DFT results

## tetragonal Pt3Nb2 in I4/mmm
PBEsol results
stiffness matrix element C33: 416.8 GPa
stiffness matrix element C44: 138.4 GPa
Poisson's ratio (Voigt–Reuss–Hill average): 0.304
longitudinal wave velocity of the polycrystalline aggregate: 5.012 km/s
polycrystalline transverse sound velocity: 2.658 km/s
elastic Debye temperature θD: 353.4 K

## tetragonal CuLiAuPSe4 in I-4
HSE06 results
length of lattice vector a: 5.757 angstrom
cell parameter along the c axis: 10.81 angstrom
density: 5.696 g/cm³
average distance from each atom to its closest neighbor: 2.343 angstrom
distance from copper to the closest atom in its first coordination shell: 2.424 angstrom
distance from Cu to its farthest first-shell neighbor: 2.424 angstrom

## monoclinic ordered Al0.75Ga0.25As0.5Sb0.5 in C2
MACE-MPA-0 (machine-learned potential) results
volume: 26.4 Å³ per atom

## BaYAu2 in P4/mmm
LAK results
heat of formation: -0.81 eV atom⁻¹

## tetragonal Pt3PdIr4 in I4/mmm
HSEsol results
density of states within about 0.2 eV of the Fermi energy: 0.906 states/eV per atom

## cubic Cd2AgSc in Fm-3m
HSE06 results
wavenumber of the lowest-lying optical phonon at the Brillouin zone centre (negative if imaginary): 103.1 cm^-1

## tetragonal SnAg2MgTe4 in I-4, +1.2% [100] uniaxial strain
PBEsol results
remark: without LO-TO splitting
maximum zone-center phonon frequency (no LO-TO splitting): 247 cm^-1

## alpha-PdTi
PET-OMat-S (machine-learned potential) results
heat of formation: -0.55 eV atom⁻¹